First-principles data

| Formula | Symmetry | Case | Theory | Average nearest-neighbor distance ⟨d_NN⟩ [Å] | Extent of the slab's atomic coordinates along the surface normal [Å] | Minimum distance between any two atoms [Å] |
|---|---|---|---|---|---|---|
| (100) Mn2SiGe surface | P21, No. 4 | d_slab = 9.3 Å | DFT (PBE) | 2.372 | 8.033 | 2.321 |
| (001) titanium dioxide-II surface | - | d_slab = 4.9 Å | DFT (PBEsol) | 1.802 | 3.975 | 1.796 |